crystal & theory & remark & barrier for descending the step by a hop, from its upper edge [eV] \\
\hline
Al/Al(111), single adatom at an A-type step with alternating Al and Ta edge atoms & r²SCAN+rVV10 & this method missed its lab check on barriers; a lower route may have been missed; a lower site may have been missed; the adatom is metastable, as it's lower once it enters or rearranges the surface; probably depends on the cell's size; the added element's arrangement is assumed & 0.200 \\